Computed values

PET-MAD-S 1.6 (machine-learned potential) gives MgGaAlSe₂S₂ (C2, No. 5) an energy of formation of -1.2 eV/atom.
DFT (PBEsol) predicts that MgHgS₂(010) surface (Cm, No. 8) (slab thickness = 8.2 Å) has an electron affinity of 4.3 eV.
rSCAN gives CdGa₂GeN₄ (I-42m, No. 121) (remark: doubtful) a hole mass (harmonic mean over directions) of 0.411 m_e.
r2SCAN+SOC predicts that ZrTi₆Ge₄(0001) surface (R-3m, No. 166) (slab thickness = 7.0 Å) (remark: doubtful: it includes the strain energy of another functional's geometry) has a surface energy of 1.9 J/m2.
PET-MAD-S 1.6 (machine-learned potential) gives Fr₂AsOF₅ (I4mm, No. 107) (remark: without LO-TO splitting) a top optical phonon of 862 cm-1.
r2SCAN meta-GGA gives a neutral Hf vacancy in HfZr2N3 (P-6m2) (48-atom cell, from the pure elements) (remark: doubtful) a defect formation energy of 4.0 eV.
DFT (PBEsol) gives a (110)-cut slab of Fe₂Ge (thickness t ≈ 11 Å) a work function of 4.7 eV.
DFT (PBEsol) gives Sc₂Nb₃Ge₃ (Amm2, No. 38) a density of states within about 0.4 eV of the Fermi level of 0.535 states/eV per atom.
HSE06 hybrid DFT predicts that Sc7Co2S2 (Imm2) has a calculated band gap of 0.0 eV.
DFT (PBEsol) gives In substituting for Al (next to 3 Ag and 9 Al) in AgCuAl2 (P3m1) (1 in 18) a substitution energy of 0.7 eV.
sX-LDA predicts that a neutral Pt vacancy (next to 1 S and 5 Te) in a sheet of Pt₂STe₃ (36-site supercell) (remark: doubtful: the cell, or its vacuum, may be too small for this result) has a calculated widest gap near the Fermi level of 0.857 eV and a calculated gap between filled and empty levels of 0.857 eV.
HSE06 hybrid DFT gives a neutral O interstitial in Sr4Ga3Ge (Pmm2) (32-atom cell) a density of states within about 0.4 eV of the Fermi level of 0.441 states/eV per atom.